| Formula | Symmetry | Theory | Mass per unit volume [g/cc] | ΔE vs. competing phases [meV per atom] | Cohesive energy of the solid [eV atom⁻¹] |
|---|---|---|---|---|---|
| Na5AuAs2 | R-3m | r2SCAN | 4.12 | -1 | 2.39 |